Compound & Symmetry & System & Theory & Remark & Defect formation energy [eV] \\
\hline
AgNi$_{3}$La$_{2}$Si$_{4}$ & P-4m2 & neutral antisite Ag on the La sublattice, relative to the pure elements, supercell of 30 atoms & mBEEF & doubtful: it includes the strain energy of another functional's geometry & 4.21 \\
MnRu2As & Fm-3m & neutral Ru-on-Mn antisite, 32-atom cell, from the pure elements & GGA-PBEsol & - & 1.60 \\
In$_{4}$CuAu & P4/mmm & neutral antisite Au on the Cu sublattice, relative to the pure elements, supercell of 24 atoms & GGA-PBEsol & - & -0.65 \\
MoTa$_{3}$ & Fm-3m & neutral Ta vacancy (next to 4 Mo and 4 Ta), Ta-rich limit, 32-atom supercell & SevenNet-0 (machine-learned potential) & - & 2.40 \\
Ga$_{3}$Cu$_{2}$Ca & P6/mmm & neutral Cu vacancy, relative to the pure elements, supercell of 36 atoms & PET-OMat-S (machine-learned potential) & - & 0.38 \\
Nb2PtNi & P4/mmm & neutral Pt vacancy, 32-atom cell, from the pure elements & r²SCAN & - & 3.82 \\
Rh2Pt & Pnma & neutral Pt vacancy, 24-atom cell, Rh-rich & r²SCAN & - & 1.72 \\
Hf2S3Se & - & neutral Se vacancy (site 2 of 2) in a sheet, 36-atom cell, from the pure elements & SevenNet-l3i5 (machine-learned potential) & - & 1.95 \\
Cr$_{2}$Mo$_{3}$N$_{5}$ & P-6m2 & neutral C interstitial defect, relative to the pure elements, supercell of 40 atoms & r²SCAN & doubtful & 3.89 \\
Hf3ZrN4 & P-6m2 & neutral Hf vacancy (site 2 of 2), 32-atom cell, from the pure elements & LDA & doubtful: it includes the strain energy of another functional's geometry & 4.73 \\
Y2Nb2C3 & P-1 & neutral Nb interstitial, 35-atom cell, from the pure elements & HSE & doubtful: it includes the strain energy of another functional's geometry & 4.78 \\
InCo$_{4}$S$_{8}$ & F-43m & neutral antisite Co on the S sublattice (3-fold site), relative to the pure elements, supercell of 26 atoms & GGA-PBEsol & - & 2.86 \\